Crystal  Space group  Case  Theory  Remark  Result
TaMoSe$_3$Te  #25  neutral Te vacancy (V$_\text{Te}$), 24-site supercell  rVV10  doubtful: the cells may differ in a second way, such as a distortion that only some of them made, so their differences needn't come from the stated change  density of states within about 0.4 eV of the Fermi level 0.537 states/eV per atom
HfIrCoIn  #216  Fe dopant on a Co site (Fe$_\text{Co}$), site fraction 1/8  DFT (r2SCAN)  -  substitution energy 0.83 eV
Co$_2$Mn$_3$O$_8$  #12  -  HLE16  -  largest spin moment on one atom 3.594 μB
ScPt$_6$Al  #123  Ag dopant on a Pt site (Ag$_\text{Pt}$) (next to 4 Al and 8 Pt), site fraction 1/24  DFT (r2SCAN)  -  lattice constant a 3.955 Å; lattice constant c 7.822 Å; mean distance from the doped site to its 12 nearest neighbours 2.783 Å; change in volume per atom 0.412 %
Rb$_3$IrO$_4$  #139  -  SevenNet-0 (machine-learned potential)  -  shear modulus (Hill average) 12.28 GPa; Young's modulus (Hill average) 32.32 GPa; elastic constant C11 63.00 GPa; elastic constant C12 32.28 GPa; elastic constant C13 13.00 GPa; elastic constant C33 37.77 GPa
Ba$_2$Ti$_{13}$O$_{22}$  #64  F dopant on an O site (F$_\text{O}$) (site 5 of 7), site fraction 1/44  hybrid DFT (HSE06)  doubtful: the cell isn't fully relaxed  calculated widest gap near the Fermi level 0.274 eV; calculated gap between filled and empty levels 0.000 eV
RuRh$_2$Ga$_3$  #123  neutral Ga vacancy (V$_\text{Ga}$) (14-fold site), 24-site supercell  DFT (r2SCAN)  -  density of states within about 0.4 eV of the Fermi level 0.476 states/eV per atom
Mg2Cd2STe3  Pm  As substituting for S, 1 in 4  DFT-LDA  -  calculated widest gap near the Fermi level 0.939 eV; calculated gap between filled and empty levels 0.000 eV
Co$_3$Ni  #166  -  vdW-DF-C09  -  net moment 1.35 μB per atom
Ca3Mg2Ga4  C2/m  (010) surface, 9.0 Å film  MACE-MPA-0 (machine-learned potential)  -  surface energy 0.75 J/m²
(100)-oriented V$_5$Al surface  #65  slab thickness = 6.4 Å  hybrid DFT (HSE06)  -  density of states within about 0.2 eV of the Fermi level 0.797 states/eV per atom
MnGaGe  P4/nmm  Pb substituting for Ga, 1 in 8  DFT (r2SCAN)  -  density of states within about 0.4 eV of the Fermi level 0.444 states/eV per atom; spin polarisation near the Fermi level -27.21 %; largest spin moment on one atom 3.534 μB
(10-10)-oriented Pb$_2$SnS$_2$Te surface  #164  slab thickness = 7.4 Å  hybrid DFT (HSE06)  -  calculated smallest direct gap 1.841 eV
Ba2ZrTaO6  Fm-3m  -  DFT (r2SCAN)  -  energy of formation -3.38 eV per atom
(10-11)-oriented Cu$_6$Al surface  #166  slab thickness = 11.2 Å  DFT (PBEsol)  -  work function 4.50 eV
HfTi5C3  C2/m  Zr substituting for Hf, 1 in 4  DFT (r2SCAN)  -  density of states within about 0.4 eV of the Fermi level 0.610 states/eV per atom